DFT results

With r²SCAN on r²SCAN+rVV10 geometries, we obtain for a polar o-phase (Pca21) HfO2 (001) film with 3 layers of metal ions and vacuum on both sides (polar axis c, with 1 × (F⁻ added on the positive face and O replaced by F on the negative face) per 26 Å² cell) (remark: not checked against measurements) a surface energy γ (mean of both faces, relative to the crystal and free HF and H2O at 0 K) of 1.14 J/m^2, a formation energy relative to bulk monoclinic P21/c and gas-phase HF and H2O at 0 K of 682.2 meV per cation, a parent bulk phase energy with the monoclinic (P21/c) bulk set to zero of 61.7 meV per cation, a surface charge-pair formation energy E_f with respect to the clean film (per pair, HF in, H2O out, favorable if negative) of -4.249 eV and a ΔE_vac (P+ surface minus P− surface) of -1.37 eV. Calculations on a slab model of the monoclinic Hf0.5Zr0.5O2 (-111) surface (P21/c, free-standing, 8 cation layers) (Hf and Zr in alternate planes, bare) with LDA on r²SCAN+rVV10 geometries (remark: not checked against measurements) yield a surface energy γ (mean of both faces) of 1.34 J/m^2, a relative energy ΔE referenced to monoclinic P21/c bulk of 229.8 meV per cation and a size of the vacuum-level shift from one face to the other of 0.03 eV. Calculations on a freestanding ZrO2 membrane with (100) faces and 6 cation layers, derived from the antipolar orthorhombic Pbca polymorph (indexed on a 10.1 × 5.3 × 5.1 Å cell, with 3 H2O taken up on each face per 27 Å² cell) with PBEsol on r²SCAN+rVV10 geometries (remark: the same calculation in r2SCAN+rVV10 missed its lab check) yield a surface energy γ (mean of both faces, relative to the crystal and free H2O at 0 K) of -0.54 J/m^2 and an adsorption energy per H2O relative to the bare film (negative if favorable) of -1.263 eV. With PBEsol on r²SCAN+rVV10 geometries, we obtain for a free-standing (11-20) film of 4 cation layers cut from hexagonal (P-3m1) La2O3 (indexed on a 3.9 × 3.9 × 6.1 Å cell, bare) (remark: not checked against measurements) a surface energy γ (mean of both faces) of 1.05 J/m^2, an energy relative to the bulk hexagonal (P-3m1) phase of 678.7 meV per cation and a size of the vacuum-level shift from one face to the other of 0.00 eV. Calculations on the (100) surface of Mo5 Si3 [I4/mcm] (outer planes as cut: Si2/Mo2/Mo2Si2/Mo2 at depths of 0.0/0.9/1.6/2.4 Å, axes: 9.7 × 9.7 × 4.9 Å) with RPBE//rev-vdW-DF2 (remark: not checked against measurements) yield a surface energy γ (at mid-range chemical potentials) of 2.02 J/m^2. Calculations on the (210) surface of Al2 Pt1 [Fm-3m] (outer planes as cut: Pt/Al2/Pt/Al2 at depths of 0.0/0.7/1.3/2.0 Å) with RPBE//rev-vdW-DF2 (remark: not checked against measurements) yield a surface energy γ (at mid-range chemical potentials) of 1.50 J/m^2. With r²SCAN+rVV10, we obtain for a (10-10) slab in vacuum with 3 cation layers cleaved from bulk wurtzite GaN (space group P6_3mc) (bare) (remark: not checked against measurements) a surface energy γ (mean of both faces) of 2.06 J/m^2, an energy relative to bulk wurtzite (P63mc) of 708.5 meV per cation and a size of the vacuum-level shift from one face to the other of 0.00 eV. Calculations on a freestanding (100)-oriented film of rocksalt AlN (Fm-3m, 8 cation layers thick) (bare) with PBEsol on r²SCAN+rVV10 geometries (remark: not checked against measurements) yield a surface energy γ (mean of both faces) of 1.51 J/m^2, an energy relative to bulk wurtzite (P63mc) of 398.8 meV per cation, an energy of the crystal that it was cut from relative to the bulk wurtzite (P63mc) phase of 207.2 meV per cation and a size of the vacuum-level shift from one face to the other of 0.00 eV.